Computed values

We ran HSE06 on r²SCAN geometries on an In atom (bonded to 5 O; 3.87 Å from the defect) at interstitial H (charge +1; as a hydroxyl; nearest metals Zn at 2.3 Å, Zn at 2.4 Å, Zn at 2.5 Å, In at 2.5 Å and In at 2.7 Å) in InGaZnO4 (amorphous) (remark: such values missed their lab check, which had only other elements; a learned potential made the glass; the sign means little, as η is near 1) and found that its C_Q(¹¹⁵In) is 280 MHz.